Computed values

1. reaction Ta(NH)* → TaN* + H* on N-terminated ε-TaN(10-11): RPBE//rev-vdW-DF2 activation barrier from the adsorbed reactant 0.93 eV